Calculated properties

DD-PBE0 predicts that orthorhombic AlBN₂ (No. 31) (under biaxial strain of -1% in the (001) plane) has a calculated band gap of 6.09 eV.